Compound & Method & Shortest interfacial Si–Mo bond, adsorbate Si to surface Mo [Å] & Shortest interfacial H–Mo bond, adsorbate H to surface Mo [Å] & Internal Si-H bond length of the adsorbate [Å] \\
\hline
SiH$_2$ adsorbed on the Mo (111) facet & rev-vdW-DF2 & 2.50 & 1.94 & 1.66 \\